Simulation summary

Calculations on a Ga atom (bonded to 5 O; to 4 O without the defect; 3.49 Å from the defect) at interstitial H (charge +1; as a hydroxyl; nearest metals Ga at 2.3 Å, Ga at 2.5 Å, In at 2.8 Å, Ga at 2.8 Å and In at 3.3 Å) in indium gallium oxide (amorphous, 1 In per 5 Ga) with HSE06 on r2SCAN geometries (remark: such values missed their lab check; a learned potential made the glass; includes a lasting rearrangement of the glass) yield a ⁷¹Ga QCC (C_Q) of 23.6 MHz.
Calculations on a Ga atom (neighbours O at 1.83, 1.90 and 1.93 Å; H at 1.54 Å; nearest metal Zn at 2.82 Å; 1.54 Å from the defect) at an O vacancy holding one H (charge +1; as H on metal; the missing O was bonded to 1 In and 2 Ga; nearest metals Ga at 1.7 Å, In at 2.7 Å, Ga at 2.9 Å, Ga at 3.0 Å and Zn at 3.1 Å) in amorphous 1:2:1 indium-gallium-zinc oxide with r2SCAN meta-GGA (remark: such values missed their lab check; a learned potential made the glass) yield a ⁷¹Ga QCC (C_Q) of -32.7 MHz and an electric field gradient asymmetry parameter of 0.60.
Calculations on a Ga atom (bonded to 4 O; 3.34 Å from the defect) at an O vacancy holding one H (charge -1; as H on metal; the missing O was bonded to 2 Ga and 1 Zn; nearest metals Ga at 1.8 Å, Ga at 1.9 Å, Ga at 3.1 Å, Ga at 3.1 Å and Zn at 3.3 Å) in gallium zinc oxide (amorphous, 2 Ga per 1 Zn) with r2SCAN meta-GGA (remark: such values missed their lab check; a learned potential made the glass; metals trap two of the electrons) yield a ⁷¹Ga QCC (C_Q) of -6.1 MHz and an electric field gradient asymmetry parameter of 0.89.
Calculations on a Ga atom (bonded to 4 O at 1.81 to 1.90 Å) in amorphous In-Ga-Zn oxide (In:Ga:Zn = 2:3:1) (defect-free, quenched sample 8) with r2SCAN meta-GGA (remark: such values missed their lab check; a learned potential made the glass) yield a ⁷¹Ga QCC (C_Q) of -20.1 MHz and an electric field gradient asymmetry parameter of 0.39.
With HSE06 on r2SCAN geometries, we obtain for a Ga atom (bonded to 4 O; 3.01 Å from the defect) at an O vacancy with one H 3.9 Å away (charge -1; as H on metal; the missing O was bonded to 2 Ga and 2 Zn; the metals nearest to the vacant site are Ga at 1.4 Å, Ga at 1.7 Å, Ga at 2.1 Å, Ga at 3.0 Å and Ga at 3.6 Å) in gallium zinc oxide (amorphous, 5 Ga per 1 Zn) (remark: such values missed their lab check; a learned potential made the glass; metals trap two of the electrons) a ⁷¹Ga QCC (C_Q) of -12.2 MHz.
With r2SCAN meta-GGA, we obtain for a Ga atom (bonded to 4 O; 3.88 Å from the defect) at an O vacancy (charge 0; the missing O was bonded to 1 In and 2 Ga; nearest metals Ga at 1.8 Å, In at 1.8 Å, Ga at 2.8 Å, Ga at 3.3 Å and Zn at 3.3 Å) in amorphous 1:3:2 indium-gallium-zinc oxide (remark: such values missed their lab check; a learned potential made the glass) a ⁷¹Ga QCC (C_Q) of 19.9 MHz and an electric field gradient asymmetry parameter of 0.77.
With LAK on r2SCAN geometries, we obtain for a Ga atom (bonded to 4 O; 3.35 Å from the defect) at an O vacancy with one H 4.0 Å away (charge -1; as H on metal; the missing O was bonded to 1 Ga and 2 Zn; the metals nearest to the vacant site are Zn at 1.4 Å, Zn at 1.7 Å, Ga at 2.1 Å, Ga at 3.1 Å and Zn at 3.2 Å) in gallium zinc oxide (amorphous, 1 Ga per 2 Zn) (remark: such values missed their lab check; a learned potential made the glass; metals trap two of the electrons, and in HSE06 such forms are almost never as stable as charge +1; the sign means little, as η is near 1) a ⁷¹Ga QCC (C_Q) of -15.7 MHz.
With r2SCAN meta-GGA, we obtain for a Ga atom (bonded to 4 O; 3.80 Å from the defect) at an O vacancy with one H 2.3 Å away (charge +1; as H on metal; the missing O was bonded to 1 In, 1 Ga and 1 Zn; the metals nearest to the vacant site are In at 2.1 Å, Zn at 2.4 Å, Ga at 3.3 Å, In at 3.5 Å and Zn at 3.7 Å) in low-density amorphous InGaZnO$_{4}$ (5.24 g/cm³) (remark: such values missed their lab check; a learned potential made the glass; includes a lasting rearrangement of the glass; the sign means little, as η is near 1) a ⁷¹Ga QCC (C_Q) of -13.0 MHz and an electric field gradient asymmetry parameter of 0.93.